Simulation summary

(10-10)-oriented SnHgS2 surface (space group P-3m1, trigonal), 12.6-Å-thick slab
functional: HSE06
remark: doubtful: it includes the strain energy of another functional's geometry
surface energy: 0.24 J/m²

(100)-oriented In2PAs surface (space group Pca21, orthorhombic), 10.9-Å-thick slab
functional: HSEsol
electron affinity: 4.31 eV

Mg3Y4Ru2 (space group P2/m, monoclinic)
functional: HSE06
calculated band-gap energy: 0.00 eV

Ba2MgZn3Si4 (space group P-4m2, tetragonal), In_Zn defect (4-fold site), 1 out of 12
functional: HSE06
electronic DOS in a window of about ±0.4 eV centered on the Fermi energy: 0.181 states/eV per atom